First-principles data

Ca2Cl3F (space group Pmn21, #31) | PBEsol (remark: doubtful: the cell and its end members may not have kept one structure) | enthalpy of mixing ΔH_mix from the Pnma end members CaF2 and CaCl2: 19.43 meV atom⁻¹
Ca4ClF7 (space group Pm, #6) | PBEsol (remark: doubtful: the cell and its end members may not have kept one structure) | enthalpy of mixing ΔH_mix from the Pnma end members CaF2 and CaCl2: 54.45 meV atom⁻¹